Computed values

According to HSE06 hybrid DFT, Ga2AlAsTe3 (Cm) has a calculated minimum direct band gap of 0.813 eV.
At the HSE06 hybrid DFT level, the LuSF(112̄0) surface (R3̄m) (film 7.8 angstroms in thickness) shows a calculated minimum direct band gap of 3.873 eV.
According to DFT-LDA, the TaGaO₄(110) surface (I4₁md) (film 11.6 angstroms in thickness) has a calculated minimum direct band gap of 2.614 eV.
At the HSE06 hybrid DFT level, the (010) surface of CaLa2ZrO6 (P21/c) (6.0 Å film) shows a calculated minimum direct band gap of 4.511 eV.